Calculated properties

| Crystal | Space group | Functional | Calculated band-gap energy [eV] |
|---|---|---|---|
| orthorhombic BeB2C2 | #59 | HSE06 | 1.08 |
| tetragonal ordered Hg0.4Cd0.4Zn0.2Se | #119 | QSGW | 1.22 |